Calculated properties

Within r2SCANh, ScV2O6 (Cm) is found to have an energy of formation of -2.95 eV per atom.
Within DFT-r2SCAN, LuPaO4 (P4/mmm) is found to have an energy of formation of -3.98 eV per atom.
Within r2SCAN+rVV10, Tl2PbZrSe4 (C2/c) is found to have an energy of formation of -0.97 eV per atom.
Within r2SCAN+rVV10, La2Y3Ge4 (P2_1/c) is found to have an energy of formation of -1.03 eV per atom.